Computed values

A C atom (bonded to H, 2 C and N; one of 2 alike) of intact adsorbed SiH3(NiPr2) on bare AlN(10-10) (coverage 1.08 per nm²) was studied in r2SCAN on r2SCAN+rVV10 geometries (remark: at best metastable, as a reacted form is lower), where its net Bader charge of the carbon atom in the ground state equals 0.27 e, its Bader atomic charge q(C) in the core-hole final state, hole charge counted equals -0.75 e, its gain in QTAIM electron population of the adsorbate due to the core hole (exaggerates the charge transfer) equals 0.15 and its spread of initial-state C 1s binding-energy shifts over like sites (maximum minus minimum) equals 0.11 eV.

gallium interstitial close to the amorphous Al2O3/amorphous InGa3Zn2O8 interface (amorphous Al2O3 layer, 5.2 Å away from interface 2, bonded to 4 oxygen atom(s) when the charge is +3 and 1 when it is +1) was studied in DFT-r2SCAN (remark: one site in one model; one charge is only metastable; the same calculation in HSE06 missed its lab check), where its +3/+2 trap level above the valence band edge of amorphous InGa3Zn2O8 equals 2.62 eV, its +3/+1 trap level above the valence band edge of amorphous InGa3Zn2O8 equals 2.40 eV and its +2/+1 trap level above the valence band edge of amorphous InGa3Zn2O8 equals 2.19 eV.

Within rev-vdW-DF2//r2SCAN+rVV10, the reaction Sn(OiPr)2* + 2 F* → Sn vacancy + SnF2(OiPr)2(g) at a top Sn atom (originally bonded to 5 O and 1 F) on fluorinated rutile SnO2(110), with 9.3 F per nm² (1.29 nm² cell) (remark: not checked against measurements; a state may be metastable; sensitive to the slab's thickness) is found to have an energy cost of releasing the etch product from the surface into the gas phase of 3.14 eV.

Within RPBE//rev-vdW-DF2, cleavage of SiH2I2* into SiH2I* + I* on a NbSi2(10-12) slab terminated by Si and pre-covered by 7.8 CH3O per nm² (cell cross-section 1.53 nm^2) (remark: not checked against measurements; the surface itself rearranges; it may split as it lands; the layer rearranges into a higher form than its reference, and a lower one may exist; an adsorbed state may be short-lived) is found to have a ΔrE for separately adsorbed species of 2.25 eV.

Within DFT-r2SCAN, F at the Σ9 (114)[1-10] symmetric tilt grain boundary in fcc Cu (substituting for Cu 2.1 Å from the boundary plane, one solute atom per 1.08 nm²) (remark: this method missed its lab check) is found to have an E_seg relative to a substitutional site in bulk Cu (negative if bound) of -0.38 eV.

Within DFT-HSE06, substitutional Au on the Al site in ordered Ga0.75Al0.25P in P-43m, #215 (atomically ordered alloy) (remark: spin-orbit coupling matters here, and is left out; less sure for a partly filled d or f shell) is found to have a (+1/0) CTL above the VBM of 0.21 eV, a (+1/0) CTL below the CBM of 2.08 eV, a (0/−1) CTL above the VBM of 0.77 eV, a (0/−1) CTL below the CBM of 1.51 eV, a (−1/−2) CTL above the VBM of 1.15 eV and a (−1/−2) CTL below the CBM of 1.13 eV.

Within DFT-HSE06, Cl on O's site in amorphous Ga-Zn oxide (Ga:Zn = 1:2) (mean over sites) (remark: a learned potential made the glass; not checked against measurements) is found to have an energy of reaction of ½Cl2 with the oxygen vacancy of charge 0 to give a filled site of charge +1 (Fermi level at the bottom of the conduction band, negative if energetically favourable) of -1.62 eV and an energy of reaction of ½Cl2 with the oxygen vacancy of charge +2 to give a filled site of charge +1 (Fermi level at the bottom of the conduction band, negative if energetically favourable) of -2.51 eV.

Within ωB97M-V/C-PCM//B3LYP-D4, Hf–O bond cleavage of the Hf(OH)3–OTi(OH)3 cluster (a doped/mixed HfO2 model) by H2O2 in water, O–O bond retained (3 extra explicit H2O, [etchant] = 1 M, incoming ligand coordinates to the metal first) (remark: this method missed its lab check; includes the metal's uptake of water; the metal may hold too few waters; forms with a further bridge, which can be much lower, were left out) is found to have a Gibbs free energy change at 25 °C from the separated reactants to transition state 1 (Hf-O bond-forming step) of -45.1 kJ mol⁻¹, a Gibbs free energy change from the isolated reactants to the second transition state (hydrogen transfer) at 25 °C of -72.1 kJ mol⁻¹, a ΔG of the second intermediate vs. separated reactants (bond intact, new ligand other than H2O on the metal, 25 °C) of -91.5 kJ mol⁻¹ and a relative free energy of TS3 (2 H transfers, 25 °C, isolated reactants = 0) of -41.1 kJ mol⁻¹.

Within optB86b-vdW on r2SCAN geometries, Rh solute in Ta in Im-3m, #229 (remark: the same calculation in r2SCAN missed its lab check on differences between solutes) is found to have an equilibrium vacancy-mechanism diffusion activation energy Q, measured from its lowest-energy site of 4.55 eV.

Within binary-encounter-Bethe (BEB) theory on G0W0 levels//ωB97X-D3(BJ), gaseous GeF2I2 (name: difluorodiiodogermane) (remark: not checked against measurements) is found to have an electron-impact ionisation rate coefficient for Maxwellian electrons at kT = 2 eV of 4.2e-16 m³/s, an electron-impact ionisation rate coefficient for Maxwellian electrons at kT = 3 eV of 3.5e-15 m³/s, an electron-impact ionisation rate coefficient for Maxwellian electrons at kT = 5 eV of 2.3e-14 m³/s and an electron-impact ionisation rate coefficient for Maxwellian electrons at kT = 10 eV of 1.1e-13 m³/s.

MoO2Cl2(g) + (5/2) SiH4(g) ⟶ MoSi2(s) + (1/2) SiCl4(g) + 3 H2(g) + 2 H2O(g) was studied in ωB97M(2) with measured sublimation enthalpies and rev-vdW-DF2's formation energy of the solid (remark: the same calculation in ωB97M-V missed its lab check), where its change in enthalpy on reaction, ΔH, at 298 K equals -3.56 eV.

Within DFT-r2SCAN, MgF2 in P42/mnm, #136 (rutile-type, (001)[010] shear, all other stress components relaxed) is found to have a relative volume change at 1.4% shear strain of 0.0 %, a relative volume change at 3.5% shear strain of 0.0 %, a relative volume change at 7% shear strain of 0.0 %, a relative volume change at 10.5% shear strain of 0.0 %, a relative volume change at 14% shear strain of -0.2 % and a relative volume change at 17.5% shear strain of -0.5 %.

Within LDA on r2SCAN+rVV10 geometries, a slab model of the orthorhombic Pca21 Hf0.5Zr0.5O2 (100) surface (free-standing, 6 cation layers) (polar axis c, alternate Hf and Zr planes, termination 1 × (3 O → 2 N) on each side per 26 Å² cell) (remark: not checked against measurements) is found to have an E_vac at the face with positive polarisation charge referenced to E_vac at the face with negative polarisation charge of -0.13 eV.

A freestanding 0.43-nm-diameter nanowire oriented along the [0001] direction of WC in P-6m2, #187 (W2C2 per period, 4 atoms in total) was studied in PBEsol on rescaled r2SCAN geometries (remark: partly reconstructed from the ideal cut; a lower magnetic state may have been missed; another spin state competes), where its maximum atomic magnetic moment equals 1.01 μB, its min. on-site moment μ_min (negative if antiparallel to μ_max) equals -0.74 μB and its net magnetic moment per 4-atom cell (sum of atomic moments) equals 0.56 μB.

Within DD-r2SCAN, a defect pair of substitutional La on the Al site and a vacancy on the O sublattice in α-Al2O3 in R-3c, #167 (ground-state structure at each charge state q) (remark: the supercell may bias an open shell's anisotropy; not checked against measurements) is found to have a rate of change of the formation energy with equibiaxial tensile strain in (001), charge +1, Fermi level at the top of the valence band of -394 meV/%, a lowest slope of formation energy vs. tensile strain among defect orientations, uniaxial stress along [100], charge +1, Fermi level at the valence band maximum of -169 meV/% and a maximum strain derivative of the defect formation energy over orientations, uniaxial tension along [100], charge state +1, Fermi level at the VBM of -97 meV/%.

Within binary-encounter-Bethe (BEB) theory on G0W0 levels//ωB97X-D3(BJ), gaseous RhCp(C2H4) (name: (cyclopentadienyl)(ethylene)rhodium) (remark: not checked against measurements) is found to have an electron-impact ionisation rate coefficient for Maxwellian electrons at kT = 2 eV of 1.8e-15 m³/s, an electron-impact ionisation rate coefficient for Maxwellian electrons at kT = 3 eV of 1e-14 m³/s, an electron-impact ionisation rate coefficient for Maxwellian electrons at kT = 5 eV of 4.9e-14 m³/s and an electron-impact ionisation rate coefficient for Maxwellian electrons at kT = 10 eV of 2.1e-13 m³/s.

Substitutional Mg on the Hf site in o-HfO2 in Pca21, #29 (spin state with total moment 0 μB for defect charge 0 and 1 μB for defect charge -1) was studied in HISS (remark: one charge is never the lowest (negative U); the carrier changes its orbital on the way; one vibration describes it poorly; such barriers missed their lab check, and real ones can be far lower), where its classical activation energy for hole capture at charge -1, from the CC diagram equals 0.55 eV.

interstitial O near the Al2O3/Al0.25Ga0.75N(0001) interface (4.8 Å into the Al0.25Ga0.75N from interface 1, the Ga face, (0001), of Al0.25Ga0.75N against Al2O3, bonded to 2 Al + 2 Ga at charge +2, bonded to 3 Al at charge -2) was studied in DFT-HSE06 (remark: one site in one model; a metastable level; includes a wider rearrangement of the stack; the defect moves or rebonds away from this site; this method missed its lab check; includes rebonding), where its vertical transition level relative to the valence band maximum of Al0.25Ga0.75N, q = +1 → +2 equals -0.20 eV, its energy gained by relaxing the defect in charge state +2 from the geometry of charge state +1 equals 1.63 eV and its mass-weighted structural difference between the equilibrium geometries in charge states +2 and +1 equals 5.5 amu^½ Å.

Within G0W0@ωB97X-D3(BJ)//ωB97X-D3(BJ), gaseous InHBr2 (name: dibromohydridoindium) is found to have a negative of the energy of occupied level 1 relative to vacuum, counted from the highest, degenerate levels grouped of 10.7 eV.

gaseous MoCl2(NCMe)2 (name: bis(acetonitrile)dichloromolybdenum) was studied in binary-encounter-Bethe (BEB) theory on G0W0 levels//ωB97X-D3(BJ) (remark: not checked against measurements), where its total electron ionization (EI) cross-section maximum equals 29.2 Å² and its electron kinetic energy at the ionisation cross-section peak (E_peak) equals 67 eV.

Within DFT-r2SCAN, the N_2O≡Si• dangling bond with added Br, near the Si4O5N2/Si(001) interface (4.1 Å deep in a-Si4O5N2, measured from interface 1) (remark: one site in one model; shallow levels aren't counted; a lower structure may be missing) is found to have a thermodynamically stable charge state across the entire band gap of Si of 0.00 e.

A Ga atom (bonded to 4 O; 3.24 Å from the defect) at interstitial H (charge -1; as H on metal; nearest metals Ga at 1.5 Å, Ga at 2.7 Å, Ga at 2.8 Å, Ga at 3.2 Å and Zn at 3.4 Å) in amorphous Ga-Zn oxide (Ga:Zn = 5:1) was studied in DFT-r2SCAN (remark: such values missed their lab check; a learned potential made the glass; usually not the lowest form at this charge), where its nuclear quadrupole coupling constant C_Q of ⁷¹Ga equals -15.3 MHz and its electric field gradient asymmetry parameter equals 0.16.

Within DFT-r2SCAN, a Ga atom (with a share of the trapped electrons; neighbours O at 1.83, 1.84 and 1.92 Å; nearest metal In at 2.54 Å; 3.7 Å from the defect) at interstitial H (charge -1; as a hydroxyl; nearest metals Ga at 2.4 Å, Ga at 2.4 Å, Ga at 2.5 Å, In at 2.6 Å and Ga at 3.1 Å) in amorphous In-Ga oxide (In:Ga = 1:2) (remark: such values missed their lab check; a learned potential made the glass; metals trap two of the electrons, and in HSE06 such forms are almost never as stable as charge +1; includes a lasting rearrangement of the glass) is found to have a nuclear quadrupole coupling constant C_Q of ⁷¹Ga of -12.9 MHz and an electric field gradient asymmetry parameter of 0.85.

The Ti-F complex (substitutional Ti and off-center substitutional F on two Mo sites) in Mo in Im-3m, #229 (108-site supercell, pair separation 2.06 Å, lattice-site separation 3.15 Å, 4 common host neighbors, F coordinated by 4 Mo) was studied in DFT-r2SCAN (remark: this method missed its lab check on indium's pairs in Cu and Ag; may include binding to the vacancy beside F), where its Eb (positive if bound) equals 0.363 eV.

NiAl in Pm-3m, #221 (tensile axis [100], superimposed isotropic tension held at 2 GPa, remaining stresses relaxed, with the hydrostatically expanded crystal as the stress and strain reference) was studied in RPBE, where its true stress σ at a tensile strain of 1% equals 0.84 GPa, its true stress σ at a tensile strain of 2.5% equals 1.88 GPa, its true stress σ at a tensile strain of 5% equals 3.31 GPa, its true stress σ at a tensile strain of 7.5% equals 4.52 GPa, its true stress σ at a tensile strain of 10% equals 5.55 GPa and its true stress σ at a tensile strain of 12.5% equals 6.52 GPa.

A defect pair of substitutional Na on the Cu site and substitutional Na on the Cu site in cuprite (Cu2O) (net charge 0 e) was studied in DFT-r2SCAN (remark: such values missed their lab check), where its initial-state O 1s core-level binding-energy shift relative to the perfect crystal, averaged over 2 atoms 1.9 Å from the defect center equals -0.69 eV, its initial-state shift in O 1s core-electron binding energy (ΔCEBE) from its perfect-crystal value, for a single atom 2.7 Å from the defect center equals -0.97 eV, its initial-state shift in O 1s core-electron binding energy (ΔCEBE) from its perfect-crystal value, for a single atom 2.8 Å from the defect center equals -0.98 eV and its initial-state O 1s core-level binding-energy shift relative to the perfect crystal, averaged over 2 atoms 4.1 Å from the defect center equals -0.03 eV.

Within LC-ωPBE-D3(BJ)/SMD//B3LYP-D4, the nucleophilic cleavage by F⁻ of the Si–N bond in the SiF3-N(SiH3)2 cluster model of Si3N4 in aqueous media (with 4 extra explicit water molecules and 1 M etchant, via an associative route) (remark: this method missed its lab check; ωB97M-V's Si-N barriers are far below those from measured etch rates) is found to have an effective activation Gibbs energy at 25 °C (maximum rise above the lowest preceding minimum, reactants included) of 45.8 kJ mol⁻¹ and a per-bond log10 TST rate (rate in s⁻¹) for 1 M etchant at T = 25 °C of 4.8.

Within PBEsol ΔSCF on r2SCAN+rVV10 geometries, an N atom (in C7H11HfN; bonded to 2 C and Hf; accepting 2 H bonds from O) of the adsorbed product of the step O-H* + O-Hf(C5H5)(NMe2)2* → (O)2Hf(C5H5)(NMe2)* + HNMe2 (earlier: HfCp(NMe2)3 binds at O-H and loses NMe2 as HNMe2) on hydroxylated hexagonal La2O3(0001) (10.0 OH/nm²) (adsorption density 0.83 nm⁻²) (remark: not checked against measurements; one of several forms of this termination; the surface is metastable, as it has a lower form; the product may have lower forms; a little less sure, as it converged slowly) is found to have a core-level N 1s binding-energy shift relative to N bonded to 2 C and Hf in gaseous HfCp(NMe2)3, a mean over 3 such atoms of -0.99 eV.

A defect pair of substitutional Ga on the In site and substitutional Mg on the In site in bixbyite In2O3 in Ia-3, #206 (charge 0, spin 1/2, on the In site with 6 O at a mean 2.18 Å and the In site with 6 O at a mean 2.19 Å, about C1 symmetry, nucleus: In with 6 O at 2.13 to 2.29 Å, 4.7 Å from the atom with the most spin) was studied in DD-PBE0 on HSE06 geometries (remark: a lower, rearranged state exists), where its e²Qq/h of ¹¹⁵In equals -85.7 MHz and its Voronoi spin population of the atom equals 0.001 electrons.

A surface Rh atom (bonded to 9 Rh, and to C of the adsorbate; 0.1 Å above the adsorbate-free surface's top heavy atom; one of 5 alike) beside intact adsorbed dicobalt hexacarbonyl tert-butylacetylene on adsorbate-free Rh (111) facet (adsorption density 1.01 nm⁻²) was studied in r2SCAN on r2SCAN+rVV10 geometries (remark: partly dissociated, with a bond stretched by over 18%; at best metastable, as a reacted form is lower), where its net Bader charge of the rhodium atom in the ground state equals 0.03 e, its Bader atomic charge q(Rh) in the core-hole final state, hole charge counted equals -0.08 e and its spread of initial-state Rh 3d5/2 binding-energy shifts over like sites (maximum minus minimum) equals 0.07 eV.

Within DFT-r2SCAN, orthorhombic antipolar Hf0.5Zr0.5O2 (space group No. 61, Pbca) containing germanium on 6.25% and titanium on 6.25% of its cation sites (fully relaxed, single Hf14Zr14Ge2Ti2O64 SQS) (remark: not checked against measurements) is found to have a relative energy (polar Pca2_1 phase = 0) of 28.8 meV per formula unit.

Within HISS, a regular Si-Si bond with added 2 H near the interface of SiO2 on relaxed Si0.25Ge0.75(001) (0.7 Å into the Si0.25Ge0.75 from interface 2) (remark: one site in one model; not checked against measurements) is found to have an Eb relative to 2 free H atoms (positive if bound), at fixed charge q = 0 of 4.75 eV, an energy to remove 2 H atoms to the free-atom limit, Fermi level at the top of the Si0.25Ge0.75 valence band of 4.75 eV, a binding energy relative to 2 atomic H (positive if bound), Fermi level at the center of the Si0.25Ge0.75 bandgap of 4.75 eV and a binding energy relative to 2 free H atoms (positive if bound), Fermi level at the CBM of Si0.25Ge0.75 of 4.75 eV.